Simulation summary

PET-OMAD-S (machine-learned potential) gives Lu-site Zr (Zr_Lu) in rock salt LuSe in Fm-3m, #225 (1-in-16 replacement) an energy of substitution of -0.58 eV. r2SCAN predicts that Se-site As (As_Se) (site 1 of 2) in trigonal Cd₃Se₂Te in P3m1, #156 (1-in-18 replacement) has an energy of substitution of 2.00 eV. LDA gives Ga-site Ge (Ge_Ga) (site 1 of 3) in monoclinic Ga₃Al₂As₅ in Cm, #8 (1-in-9 replacement) (remark: doubtful: it includes the strain energy of another functional's geometry) an energy of substitution of 1.23 eV. PBE predicts that Se-site As (As_Se) (site 2 of 3) in trigonal Mo₂SSe₃ in P3m1, #156 (1-in-12 replacement) (remark: doubtful: it includes the strain energy of another functional's geometry) has an energy of substitution of 1.36 eV. LDA gives Ta-site Mo (Mo_Ta) in hexagonal TaNb₂N₃ in P-6m2, #187 (1-in-4 replacement) (remark: doubtful: it includes the strain energy of another functional's geometry) an energy of substitution of 1.33 eV. PBE predicts that Zn-site Li (Li_Zn) (site 2 of 3) in rhombohedral CdZn₃O₄ in R3m, #160 (1-in-12 replacement) has an energy of substitution of 0.46 eV. PET-OMat-S+D3(BJ) (machine-learned potential) gives Li substituting for Zn in MgZnO2 in P4/mmm (under -1.5% of biaxial strain in the (001) plane, 1 in 8) an energy of substitution of -0.76 eV. LDA predicts that Pb substituting for Al (site 2 of 3) in GaAlP2 in P3m1 (1 in 9) (remark: doubtful: it includes the strain energy of another functional's geometry) has an energy of substitution of 2.57 eV. revTPSS gives Cu-site Ni (Ni_Cu) in trigonal RuCu₂Al₆ in P-3m1, #164 (1-in-8 replacement) (remark: doubtful: it includes the strain energy of another functional's geometry) an energy of substitution of -0.78 eV. r²SCAN+rVV10 predicts that Mo-site Bi (Bi_Mo) (next to 6 Te) in trigonal Mo₂SSeTe₂ in P3m1, #156 (1-in-8 replacement) has an energy of substitution of 4.24 eV. PBEsol predicts that N substituting for C in Ti3AlC in R-3m (1 in 7) has an energy of substitution of -2.00 eV. PBE predicts that Mo substituting for W in CaWO4 in I41/a (1 in 4) (remark: doubtful) has an energy of substitution of 0.45 eV. PBE gives In substituting for W in WMoSe3Te in P3m1 (1 in 4) (remark: doubtful: it includes the strain energy of another functional's geometry) an energy of substitution of 3.27 eV. MACE-MPA-0 (machine-learned potential) gives As substituting for Te (site 1 of 3) in Pt4Se5Te3 in P3m1 (1 in 9) (remark: doubtful: it includes the strain energy of another functional's geometry) an energy of substitution of 0.27 eV. MACE-MPA-0 (machine-learned potential) predicts that In-site Zn (Zn_In) (site 3 of 3) in rhombohedral In₃GaO₆ in R3, #146 (1-in-12 replacement) has an energy of substitution of 1.28 eV. PBEsol predicts that Si-site Sb (Sb_Si) (site 1 of 8) in monoclinic GeSi₄ in Cm, #8 (1-in-24 replacement) (remark: doubtful: it includes the strain energy of another functional's geometry) has an energy of substitution of 1.01 eV. r2SCAN gives Ag substituting for Cd in CaCdGeP2 in P63mc (1 in 6) (remark: doubtful: it includes the strain energy of another functional's geometry) an energy of substitution of 0.92 eV. r2SCAN gives Ga-site Zn (Zn_Ga) in trigonal Ga₃Al₃As₃SbP₂ in P31m, #157 (1-in-9 replacement) (remark: doubtful) an energy of substitution of 0.82 eV. PBE gives Cd on a lattice site (Cd_Pt) in Pt (1-in-27 replacement) an energy of substitution of -0.69 eV. PBE predicts that O-site As (As_O) in rhombohedral Sc₂O₃ in R-3c, #167 (1-in-24 replacement) has an energy of substitution of 8.55 eV. PBE gives Ta-site Ti (Ti_Ta) in TaV₂ Laves phase in Fd-3m, #227 (1-in-8 replacement) (remark: doubtful: it includes the strain energy of another functional's geometry) an energy of substitution of 0.64 eV. SevenNet-0 (machine-learned potential) gives N-site C (C_N) (next to 3 Sn) in rhombohedral Sn₃Ge₃N₈ in R3, #146 (1-in-16 replacement) an energy of substitution of 2.61 eV. PBEsol predicts that W-site Cr (Cr_W) in tetragonal WSi₂ (-1.2% (001) epitaxial strain, dopant fraction 1/9) has an energy of substitution of 0.06 eV. MACE-MPA-0 (machine-learned potential) gives C substituting for N (next to 6 Sc) in Sc3InN4 in P4/mmm (1 in 16) an energy of substitution of 3.36 eV. r²SCAN+rVV10 predicts that Sn-site Nb (Nb_Sn) in ilmenite-type MnSnO₃ (1-in-8 replacement) has an energy of substitution of -2.10 eV. PBEsol+D3 predicts that zinc at the boron position in hexagonal RbMgBO3 in P63/mmc, hexagonal (substitution level 1/6) (remark: doubtful: it includes the strain energy of another functional's geometry) has an energy of substitution of 5.16 eV. r2SCAN gives F-site Cl (Cl_F) in tetragonal CaCrF₄ in I4/mcm, #140 (1-in-16 replacement) an energy of substitution of 2.92 eV. r2SCAN gives Li-site Zn (Zn_Li) in gamma-LiAlO₂ (1-in-8 replacement) an energy of substitution of 4.40 eV. optB88-vdW gives F substituting for O in cubic SrTiO3 in Pm-3m (1 in 24) (remark: doubtful: it includes the strain energy of another functional's geometry) an energy of substitution of -0.40 eV. rVV10 predicts that P substituting for Se (3-fold site) in GeSc2Se2Te2 in R3m (1 in 8) has an energy of substitution of 1.41 eV. PBE+D3 predicts that Cd substituting for In (site 2 of 2) in InGa2N3 in R3 (1 in 4) (remark: doubtful: it includes the strain energy of another functional's geometry) has an energy of substitution of 1.98 eV. PBE predicts that As substituting for P in BP in I-4m2 (under +1.6% of biaxial strain in the (001) plane, 1 in 16) has an energy of substitution of 0.82 eV.